First-principles data

We ran r2SCAN on the (11-20) surface of Zn4Se3S (R3m) and found that its IP is 6.03 eV.

We ran r2SCAN on the monoclinic Pb<sub>3</sub>GeO<sub>5</sub> (1 0 1) surface (P2<sub>1</sub>) and found that its IP is 5.52 eV.

We ran r2SCAN+rVV10 on the tetragonal Tl<sub>2</sub>MgSnTe<sub>4</sub> (1 1 0) surface (I-42m) and found that its IP is 4.65 eV.

When the (100) surface of wurtzite-derived Zn2SbN3 (Cmc21) is calculated with r2SCAN, the IP is 5.79 eV.